Computed values

At the PBEsol level, CdTiSeO6 (No. 163) shows a hole mass (harmonic mean over directions) of 1.490 m_e, a shear modulus (Hill average) of 50.38 GPa, a Young's modulus (Hill average) of 133.9 GPa, an elastic constant C11 of 270.7 GPa and an elastic constant C12 of 150.0 GPa. At the PBEsol level, Ge2SnSiO8 (Pmmm) (-2% uniaxial strain along [001]) shows an electron effective mass of 0.25 m_e.